Simulation summary

Formula	Space group	Functional	Remark	Energy of mixing from BaLaAl2O6 and SrLaAl2O6 in the P4/mmm structure [meV/atom]
Al4La2SrBaO12	I4/mmm, no. 139	TM	doubtful: it includes the strain energy of another functional's geometry	3.199